Computed values

Cs2GaLi3Se4 (Ibam) by r2SCAN+rVV10 → selenium 4p band centre (filled states only, valence band top at zero) -1.23 eV
RbLa2CuS4 (Cmcm) by r2SCAN+rVV10 → copper 3d band centre (filled states only, valence band top at zero) -1.50 eV, number of electrons in occupied 3p states per S atom 4.8, sulfur 3p band centre (filled states only, valence band top at zero) -2.47 eV
Br2Pb3Po2 (C2/m) by r2SCAN+rVV10 → bromine 4p band centre (filled states only, valence band top at zero) -3.20 eV
Cl6CrCs2Tl (Fm-3m) by r2SCAN+U+rVV10 → chromium 3d band centre (filled states only, valence band top at zero) -2.18 eV, number of electrons in occupied 3p states per Cl atom 5.6, chlorine 3p band centre (filled states only, valence band top at zero) -1.97 eV
BrI8Np2 (P1) by r2SCAN+rVV10 → bromine 4p band centre (filled states only, valence band top at zero) -2.76 eV
Ba2MnZrTe5 (Cmc21) by r2SCAN+rVV10 → tellurium 5s band centre (filled states only, valence band top at zero) -10.46 eV, number of electrons in occupied 5p states per Te atom 4.9, tellurium 5p band centre (filled states only, valence band top at zero) -2.03 eV
Br8CeFe2 (C2/m) by r2SCAN+U+rVV10 → bromine 4p band centre (filled states only, valence band top at zero) -1.90 eV
RbTl3Cl4 (Cmmm) by r2SCAN+rVV10 → chlorine 3p band centre (filled states only, valence band top at zero) -2.13 eV
BiBrCdS2 (C2/m) by DFT-r2SCAN → sulfur 3p band centre (filled states only, valence band top at zero) -2.07 eV, number of electrons in occupied 4p states per Br atom 5.6, bromine 4p band centre (filled states only, valence band top at zero) -1.88 eV
Cs2SeBr2Cl4 (I4/mmm) by r2SCAN+rVV10 → chlorine 3p band centre (filled states only, valence band top at zero) -1.76 eV
In2Te4Zn (I-42m) by r2SCAN+rVV10 → tellurium 5s band centre (filled states only, valence band top at zero) -10.82 eV, number of electrons in occupied 5p states per Te atom 4.5, tellurium 5p band centre (filled states only, valence band top at zero) -2.22 eV
BiCs2Tl (P21/m) by r2SCAN+rVV10 → bismuth 6s band centre (filled states only, valence band top at zero) -9.81 eV, number of electrons in occupied 6p states per Bi atom 4.0, bismuth 6p band centre (filled states only, valence band top at zero) -0.93 eV